Q: What does r²SCAN+D3(BJ) give for ZrI4 (P2/c)?
A: The d_avg (I site to first-shell neighbours) is 2.880 Å.

Task: estimate the rVV10 result for SiSI2 (C2/m, #12).
Answer: d_avg (I site to first-shell neighbours) 2.798 Å